Simulation summary

We ran DFT (r2SCAN) on silicon-site lead (PbSi) in α-quartz SiO₂ (No. 154) (charge state 0) and found that its mean Bader charge per atom for 4 O atoms lying 2.0 Å from the defect center is -1.33 e, its mean Bader charge per atom for 2 Si atoms lying 3.2 Å from the defect center is 3.22 e, its mean Bader charge per atom for 2 Si atoms lying 3.3 Å from the defect center is 3.21 e, its Bader atomic charge at a single O site (distance to defect centre: 3.4 Å) is -1.62 e, its mean Bader charge per atom for 5 O atoms lying 3.5 Å from the defect center is -1.62 e and its Bader atomic charge at a single O site (distance to defect centre: 4.0 Å) is -1.61 e.